Computed values

## Cd2SnGeP4 in I-4
a thermal average over PBEsol's bands (fitted to HSE06's) results
electrons' conductivity mass: 0.11 mₑ

## BaHfN2 in P4/nmm
a thermal average over PBEsol's bands (fitted to HSE06's) results
electrons' conductivity mass: 0.30 mₑ

## Ag2GeS3 in Cc
a thermal average over PBEsol's bands (fitted to HSE06's, with spin-orbit coupling) results
electrons' conductivity mass: 0.21 mₑ

## SrHfN2 in P4/nmm
a thermal average over PBEsol's bands (fitted to HSE06's) results
electrons' conductivity mass: 0.32 mₑ

## MgHfN2 in I4_1/amd
a thermal average over PBEsol's bands (fitted to HSE06's) results
electrons' conductivity mass: 0.28 mₑ